Formula, Space group, Case, Functional, Result
VWO4, Cmmm, +2.4% uniaxial deformation along [100], WC, calculated band gap Eg 0.00 eV
half-Heusler AuLiSb, -, -, r²SCAN, N(E) within ~0.4 eV of EF 0.413 states/eV per atom
Ge3Si3N8, R3, -, PET-OMat-S (machine-learned potential), isotropic shear modulus μ (Hill approximation) 121.9 GPa; modulus of elasticity (Hill average) 307.9 GPa; C11 405.5 GPa; C12 132.8 GPa; C13 108.5 GPa; C33 439.9 GPa
Ta2NbRu3, P4/mmm, -3% biaxial strain in the (001) plane, PW91, N(E) within ~0.2 eV of EF 0.899 states/eV per atom